Computed values

When CoPt [P-6m2] (on the lattice of CoCu) is calculated with WC, the mean density of states in a window of roughly ±0.2 eV centred on E<sub>F</sub> is 0.848 states/eV per atom, the average v<sub>F</sub> is 4.500 10⁵ m/s, the DOS spin polarization near E<sub>F</sub> is -60.59 % and the largest single-site spin moment (m<sub>max</sub>) is 1.746 μB. In experiments on unstrained CoPt (CuAuI type, P4/mmm), the ordered moment is 1.6 μB (for Co, atomically ordered).
We ran WC on double perovskite Ba<sub>2</sub>CaOsO<sub>6</sub> and found that its mean density of states in a window of roughly ±0.2 eV centred on E<sub>F</sub> is 0.509 states/eV per atom, its DOS spin polarization near E<sub>F</sub> is 71.95 % and its largest single-site spin moment (m<sub>max</sub>) is 0.945 μB.